TASK run on interstitial O near the interface of amorphous HfO2 on monolayer WS2, 0.1 Å into the monolayer WS2 from interface 1, bonded to 1 S at charge 0, bonded to 1 H + 1 Hf at charge -2 (remark: one site in one model; one charge is only metastable; the same calculation in HSE06 missed its lab check) finished: trap level Et(0/-1) measured from EV of the WS2 monolayer = 1.95 eV